- BrCl$_4$Cs$_2$HfI in #107: r2SCAN meta-GGA volume per atom 35.4 Å^3/atom
- AgScTe$_2$(001) surface in #113, 4.6 Å thick film: HISS+SOC calculated E$_{gap}$ 2.46 eV
- Ba$_2$Cl$_2$NiO$_{10}$Te$_4$ in #2, point defect N$_{\mathrm{O}}$ (site 5 of 5), 1-in-20 replacement: HSE06 hybrid DFT (remark: doubtful: the cell isn't fully relaxed) calculated largest eigenvalue gap in the neighborhood of the Fermi level 2.019 eV, calculated energy of the lowest unoccupied state relative to the highest occupied state 2.019 eV, net magnetic moment of the simulation cell (spin only) 3 μB, maximum site-projected spin moment 1.719 μB
- Al2CS in I-42d, (110) surface, 7.1 Å film: WC calculated smallest valence-to-conduction band gap at the same k-point 1.570 eV
- FePt$_3$ in #123, point defect W$_{\mathrm{Fe}}$, 1-in-8 replacement: r²SCAN+rVV10 substitution energy -0.23 eV
- B$_4$Fe$_4$PdPt in #83: SevenNet-l3i5 (machine-learned potential) volume per atom 9.9 Å^3/atom
- Ni3InSn2 in P6/mmm, Pb substituting for In, 1 in 6: r2SCAN meta-GGA mean density of states in a window of roughly ±0.4 eV centred on E$_F$ 0.430 states/eV per atom
- Hf5NbIn2 in I4/mmm, (100) surface, 4.3 Å film: r2SCAN meta-GGA γ$_{surf}$ 1.62 J/m^2